First-principles data

Calculations on C2H6Zn (P2_1/c, No. 14) (P = 6 GPa) with DFT-LDA yield a hole mass (harmonic mean over directions) of 1.442 m_e.
With hybrid DFT (HSE06), we obtain for Ba2Si3O8 (P2_1, No. 4) (-1.5% (001) biaxial strain) (remark: doubtful) a hole mass (harmonic mean over directions) of 5.169 m_e.
Calculations on Lu2S3 (Pnma) (-2% uniaxial strain along [001]) with DFT (PBEsol) yield a hole mass (harmonic mean over directions) of 0.550 m_e, an energy relative to the unstrained cell of 2.327 meV/atom and a uniaxial stress, positive in tension of -1.812 GPa.
Calculations on α-CF4 (C2/c) with DFT-LDA (remark: doubtful) yield a hole mass (harmonic mean over directions) of 5.990 m_e.
Calculations on C24H18NPS (P-1) (at 2 GPa) with r²SCAN+D3(BJ) yield a hole mass (harmonic mean over directions) of 3.576 m_e.
With DFT-LDA, we obtain for Tl3Bi3Te5Se (Cm, No. 8) a hole mass (harmonic mean over directions) of 0.184 m_e.
Calculations on Zn4O3S (I-42m, No. 121) (+1.6% axial strain in the [110] direction) with TASK yield a hole mass (harmonic mean over directions) of 0.642 m_e.
Calculations on AuCN (P6mm, No. 183) with r²SCAN+D3(BJ) (remark: doubtful) yield a hole mass (harmonic mean over directions) of 0.518 m_e.